Formula  System  Functional  Remark  Formation energy with Ru(s), CH$_4$(g), NH$_3$(g), H$_2$O(g) and H$_2$(g) as reference species [eV]
Ru(Me-amd)(CO)2 adsorbed on Ru(0001)  Me-amd: N,N'-dimethylacetamidinate  optB88-vdW//rev-vdW-DF2  the same calculation in rev-vdW-DF2 missed its lab check  5.01